orthorhombic BaSm$_2$O$_4$ (Cmcm); DFT (r2SCAN); density: 7.04 g/cc; energy relative to competing phases: 43 meV atom⁻¹